## platinum silicide PtSi<sub>2</sub> [No. 225]
DFT (LDA) results
density of states within about 0.4 eV of the Fermi level: 0.336 states/eV per atom